[r²SCAN with HSE06 band edges] alpha-MgAgSb, magnesium vacancy (V_Mg), in the growth that favours it most: E_f(q = 0, EF = E_VBM) = 0.69 eV, E_f(q = -1, EF = E_VBM) = 0.70 eV, E_f(q = -2, EF = E_VBM) = 0.71 eV
[r²SCAN] NiBi in Cmcm, dilute Cu solute (remark: it replaces Ni): ΔH_sol at saturation = 0.10 eV, ΔV on adding the solute = 4.1 Å³ per solute atom
[r²SCAN+rVV10] Y6IrI10(001) surface in P-1, I-terminated, with I and I beneath: specific surface energy = 0.19 J m-2
[r²SCAN] Al0.625Ti0.375N in P63mc, random alloy: average nearest-neighbor distance d(Al–N) = 1.90 Å, average nearest-neighbor distance d(Ti–N) = 2.04 Å